Simulation summary

cubic YNiSb in F4̄3m, cubic by r2SCAN => Sb 5p orbital occupancy per atom 3.8, occupied Sb 5p band center relative to the valence band maximum -3.26 eV
orthorhombic Ba₄Zn₃Ga in Pmm2, orthorhombic by r2SCAN => density of states at the Fermi level 0.65 per eV per atom
tetragonal HfTaGa₆ in P4/mmm, tetragonal by r2SCAN => real part of the dielectric constant at a wavelength of 633 nm 19, imaginary part of the dielectric function at 633 nm 23
orthorhombic Fe₃CoPt₄ in Pmma, orthorhombic by r2SCAN => principal EFG component V_zz at the Co site -3.75 ×10²¹ V/m², EFG asymmetry (Co) 0.30, absolute value of the nuclear quadrupole coupling constant of cobalt 38.1 MHz, Co NQR frequency ν_NQR (highest line) 8.09 MHz